| Crystal | Symmetry | Method | Remark | Specific surface energy [J/m2] |
|---|---|---|---|---|
| ordered Ga0.75Al0.25Sb(331) slab | P-43m, #215 | r²SCAN | may be polar | 0.73 |